Calculated properties

According to a mean-field microkinetic model on optB88-vdW//rev-vdW-DF2 (worse than guessing on published processes), Ru deposition on an Ru(0001) substrate by thermal ALD with sequential exposures to Ru(1,3-C6H8)(CO)$_3$ and CH$_3$OH (doses: 10 Pa for 2 s then 100 Pa for 10 s, with 5 s purges, chd: 1,3-cyclohexadiene) (remark: this model missed its lab check; the model has no sink for the precursor's carbon, so any that stays limits growth; unlimited, CVD-like growth from an endless supply of gas, with solid C favoured) has a net GPC (Ru, 200 °C) of 1600 atoms/nm².